With rev-vdW-DF2, we obtain for an adsorbed layer of CO on Si-terminated TaSi₂(101̄2) (in-plane cell area 1.53 nm²) a work function at an adsorbate density of 5.9 nm⁻² of 5.51 eV, a mean net charge per adsorbate from Bader analysis, coverage 5.9 per nm² of -1.06 e, a work function at an adsorbate density of 9.8 nm⁻² of 5.67 eV, a mean net charge per adsorbate from Bader analysis, coverage 9.8 per nm² of -0.51 e, a work function at an adsorbate density of 13.1 nm⁻² of 5.72 eV and a mean net charge per adsorbate from Bader analysis, coverage 13.1 per nm² of -0.58 e.

Calculations on pseudomorphic Os on Rh(110) (3 monolayers) with r2SCAN+rVV10 (remark: the slab's magnetism may be an artefact) yield an electron work function of 4.72 eV, a minimum interatomic distance between the first monolayer and substrate Rh of 2.67 Å, a net atomic charge from Bader analysis, per first-layer atom of 0.11 e, a magnitude of the Hirshfeld spin moment per top-layer atom of 0.00 Bohr magnetons and a surface-layer d-band centre with respect to the Fermi level of -1.77 eV.

Calculations on an overlayer of CH on the TiSi₂(131) slab terminated by both Si and Ti atoms (Strukturbericht C54, bulk axes a < b < c) (in-plane cell area 1.11 nm²) with rev-vdW-DF2 yield a work function at an adsorbate density of 7.2 nm⁻² of 3.88 eV, a mean net charge per adsorbate from Bader analysis, coverage 7.2 per nm² of -1.68 e, a work function at an adsorbate density of 9.0 nm⁻² of 3.97 eV and a mean net charge per adsorbate from Bader analysis, coverage 9.0 per nm² of -1.69 e.

With rev-vdW-DF2, we obtain for atomic zinc overlayer on the iridium (111) surface (in-plane cell area 1.03 nm²) (remark: lies above a mixture of thinner and denser layers in rev-vdW-DF2) a work function at an adsorbate density of 9.7 nm⁻² of 4.64 eV, a mean net charge per adsorbate from Bader analysis, coverage 9.7 per nm² of 0.23 e, a work function at an adsorbate density of 11.6 nm⁻² of 4.67 eV, a mean net charge per adsorbate from Bader analysis, coverage 11.6 per nm² of 0.22 e, a work function at an adsorbate density of 13.6 nm⁻² of 4.72 eV and a mean net charge per adsorbate from Bader analysis, coverage 13.6 per nm² of 0.20 e.

Calculations on Re grown pseudomorphically on V(100) (2 ML thick) with r2SCAN+rVV10 (remark: the slab's magnetism may be an artefact) yield an electron work function of 4.69 eV, a closest film–substrate contact to V, first film layer of 2.64 Å, a net atomic charge from Bader analysis, per first-layer atom of -0.48 e, a magnitude of the Hirshfeld spin moment per top-layer atom of 0.00 Bohr magnetons and a surface-layer d-band centre with respect to the Fermi level of -0.80 eV.

Calculations on RuO₂(110) at zero adsorbate coverage (surface area of 1.18 nm² per cell) with RPBE//r2SCAN+rVV10 (remark: its electronic state is in doubt) yield a WF of 5.35 eV.

With r2SCAN+rVV10, we obtain for V grown pseudomorphically on Rh(110) (1 ML thick) (remark: the slab's magnetism may be an artefact) an electron work function of 3.71 eV, a minimum interatomic distance between the first monolayer and substrate Rh of 2.45 Å, a net atomic charge from Bader analysis, per first-layer atom of 0.91 e, a magnitude of the Hirshfeld spin moment per top-layer atom of 1.62 Bohr magnetons and a surface-layer d-band centre with respect to the Fermi level of 0.27 eV.

With r2SCAN meta-GGA, we obtain for a self-supporting film (orientation (110), thickness 0.63 nm) of RuAl (ruthenium monoaluminide) [Pm3̄m] (3-layer slab) (remark: this method missed its lab check on elements' work functions) a Φ of 4.77 eV.